First-principles data

[r2SCAN+rVV10] AsBaBiPt (Cmcm, orthorhombic): Bi 6p orbital occupancy per atom = 3.8, EF-referenced center of mass of the occupied Bi 6p partial DOS = -2.65 eV, As 4s orbital occupancy per atom = 1.8, EF-referenced center of mass of the occupied As 4s partial DOS = -11.27 eV, As 4p orbital occupancy per atom = 3.8, EF-referenced center of mass of the occupied As 4p partial DOS = -3.79 eV